{"formula": "polar orthorhombic (Pca21) ZrO2 with La on 6.25% of the cation sites, Ge on 3.12% of the cation sites and compensating vacancies on 1.56% of the O sites", "case": "stress-free, one quasi-random Zr29La2GeO63 cell, uniform polarization reversal with the polar and spacer layers swapping roles", "xc": "r2SCAN+rVV10", "remark": "not checked against measurements; includes an atom's hop to another site", "ΔE_sw (switching barrier) [meV per formula unit]": 26.2, "relative energy of the reversed state (initial state = 0, dopants not redistributed) [meV per formula unit]": 20.3, "spontaneous polarization P_s (half the switched charge along c) [μC/cm2]": 41.3}
{"formula": "atomic Cl adsorbed on fluorinated α-Al2O3(0001), with 15.3 bridging F per nm²", "case": "adsorbate loading of 0.73 per nm²", "xc": "r2SCAN+rVV10", "shortest non-bonded adsorbate Cl to surface F distance [angstrom]": 2.81}
{"formula": "bare Mo(110)", "case": "surface Mo atom (bonded to H and 10 Mo; level with the adsorbate-free surface's top heavy atom; one of 2 alike) beside the adsorbed product of the step EtSH → SEt* + H* (EtSH dissociates at a bond to H), coverage 0.89 per nm²", "xc": "RPBE ΔSCF on r2SCAN+rVV10 geometries", "remark": "its lab check passed, but had no case like this; the product may have lower forms", "Fermi-referenced Mo 3d5/2 XPS binding energy calibrated to a single measured peak [eV]": 227.72, "molybdenum 3d5/2 core-electron binding energy shift (ΔCEBE) from the same level in the substrate [eV]": -0.17}
{"formula": "(101) face of α-cristobalite (SiO2) bearing 4.9 NH2 groups per square nanometer", "case": "RuO4 adsorbed, 1.63 nm² surface unit cell, gas-phase pressure of 10 Pa", "xc": "transition-state theory on r2SCAN+rVV10", "remark": "not checked against measurements; the slab has a lower form; the surface is metastable, as it has a lower form", "log10 θ_eq of the intact molecule at 250 °C, neglecting reactions": -7.7}